First-principles data

[r2SCAN meta-GGA] Sc4O5 (I4/m): density ρ = 4.13 g/cc, energy above the lowest-energy combination of other phases = 89 meV atom⁻¹, E_coh = 6.85 eV atom⁻¹, density of states at the Fermi level = 0.33 per eV per atom
[DFT (PBEsol)] MoLaN₃(123̄2) surface (R3c): surface formation energy = 1.37 J/m2
[r2SCAN meta-GGA] GaAuPd₂O₅ (C2/m): mean atomic volume = 11.7 Å3/atom
[r2SCAN meta-GGA] CsSrI3 (Cmcm): computed band-gap energy = 4.30 eV